{"compound": "CoNi2Cu3Al6", "space_group": "Pm", "method": "GGA-PBEsol", "average DOS within approximately ±0.4 eV of the Fermi level [states/eV per atom]": 0.316, "spin polarization around the Fermi energy [%]": -1.73, "maximum spin magnetic moment on a single atom [Bohr magnetons]": 0.179}
{"compound": "Ni5AuCu4Bi2", "space_group": "Cm", "method": "HSE", "average DOS within approximately ±0.4 eV of the Fermi level [states/eV per atom]": 0.375}
{"compound": "Hf4CoP", "space_group": "P4/mcc", "method": "r²SCAN", "average DOS within approximately ±0.4 eV of the Fermi level [states/eV per atom]": 0.843}
{"compound": "TiVSn2S8", "space_group": "P-3m1", "method": "DFT-LDA", "average DOS within approximately ±0.4 eV of the Fermi level [states/eV per atom]": 0.318, "spin polarization around the Fermi energy [%]": 47.46, "maximum spin magnetic moment on a single atom [Bohr magnetons]": 1.023}
{"compound": "CuWSe4", "space_group": "P2/c", "method": "PBEsol+SOC", "average DOS within approximately ±0.4 eV of the Fermi level [states/eV per atom]": 0.538}
{"compound": "TiRhPtZn", "space_group": "I-4m2", "method": "OFR2", "average DOS within approximately ±0.4 eV of the Fermi level [states/eV per atom]": 0.560}
{"compound": "BaMn2PSb", "space_group": "I4mm", "system": "ferromagnetic (110) sheets with alternating magnetization", "method": "GGA-PBEsol", "remark": "doubtful: the average over energy may be far from the value at the Fermi level itself, and can even change the other way", "average DOS within approximately ±0.4 eV of the Fermi level [states/eV per atom]": 0.832}
{"compound": "CsTlTcFCl5", "space_group": "P42mc", "method": "HSE", "remark": "doubtful: the cells may be in different spin or electronic states, so their differences needn't come from the stated change", "average DOS within approximately ±0.4 eV of the Fermi level [states/eV per atom]": 0.339}
{"compound": "Zr8Co3Cu", "space_group": "C222", "system": "under biaxial strain of +1% in the (010) plane", "method": "DFT-LDA", "average DOS within approximately ±0.4 eV of the Fermi level [states/eV per atom]": 1.240}
{"compound": "BaCa3Ni6Cu2", "space_group": "R3m", "method": "r2SCAN+rVV10", "average DOS within approximately ±0.4 eV of the Fermi level [states/eV per atom]": 0.615}
{"compound": "MoNi9As2", "space_group": "P4/mmm", "system": "under biaxial strain of +3.6% in the (110) plane", "method": "WC", "average DOS within approximately ±0.4 eV of the Fermi level [states/eV per atom]": 1.063}
{"compound": "Ti2AsPSe8", "space_group": "C2/m", "system": "(001) plane strained biaxially by -3.6%, remaining dimensions unchanged", "method": "HSE06+D3(BJ)", "average DOS within approximately ±0.4 eV of the Fermi level [states/eV per atom]": 0.231}
{"compound": "Zr5Se6Te4", "space_group": "P-3m1", "method": "r²SCAN", "average DOS within approximately ±0.4 eV of the Fermi level [states/eV per atom]": 0.232}
{"compound": "ZrNbCu2Sn4", "space_group": "Cm", "system": "external pressure of 16 GPa", "method": "r²SCAN", "average DOS within approximately ±0.4 eV of the Fermi level [states/eV per atom]": 0.278}
{"compound": "AgSb2Br12", "space_group": "P-1", "method": "rVV10", "average DOS within approximately ±0.4 eV of the Fermi level [states/eV per atom]": 0.645}
{"compound": "MgYPd4SnPb", "space_group": "C2/m", "system": "external pressure of 20 GPa", "method": "r²SCAN", "average DOS within approximately ±0.4 eV of the Fermi level [states/eV per atom]": 0.374}